HSE06 predicts that interstitial Cl near the interface of HfO2/SiO2 on Si(001) (model 2) (1.7 Å into the amorphous SiO2 from interface 4, the lower (001) face of Si against SiO2, bonded to 1 Si at charge +1, bonded to 1 Hf + 1 Si at charge -1) (remark: one site in one model; its rebonding leaves an atom further out short of a bond; its depth differs with its charge; this method missed its lab check; includes rebonding) has a vertical (Franck–Condon) transition level from charge state 0 to -1, above EV of Si of 1.17 eV, a relaxation energy after the vertical transition from charge 0 to -1 of 0.36 eV and a mass-weighted structural difference between the equilibrium geometries in charge states 0 and -1 of 33.4 amu^½ Å.

HSE06 gives C on Si's site near the interface of SiO2 on Si(001) (model 3) (1.4 Å into the amorphous SiO2 from interface 2, at a site bonded to 4 O) (remark: one site in one model; one charge is only metastable; this method missed its lab check; includes rebonding) a vertical (Franck–Condon) transition level from charge state -1 to 0, above EV of Si of 0.22 eV, a relaxation energy after the vertical transition from charge -1 to 0 of 2.45 eV and a mass-weighted structural difference between the equilibrium geometries in charge states 0 and -1 of 14.5 amu^½ Å.